Computed values

Q: What does rev-vdW-DF2 on r²SCAN+rVV10 geometries give for one triplet O2 molecule in glassy CaMgSi2O6 (remark: not checked against measurements; a learned potential made the glass; the search can miss sites where the gas takes an electron or reacts; in some cells a lower path may be missing, or what the saddle joins is unconfirmed, or one of the path's saddles is unconfirmed, so the barrier may be too low, or the top is approximate, as no saddle converged)?
A: The median permeation barrier over 5 cells (highest point on the lowest-barrier path through the glass, relative to the free gas) is 1.68 eV and the energy barrier for diffusion along the easiest path through the glass (highest point minus lowest-energy site, median of 5 supercells) is 1.64 eV.

Q: What does r²SCAN on r²SCAN+rVV10 geometries give for one Ar atom in glassy MgAl2O4 (remark: not checked against measurements; a learned potential made the glass; in some cells a lower path may be missing)?
A: The median permeation barrier over 5 cells (highest point on the lowest-barrier path through the glass, relative to the free gas) is 4.72 eV and the energy barrier for diffusion along the easiest path through the glass (highest point minus lowest-energy site, median of 5 supercells) is 3.40 eV.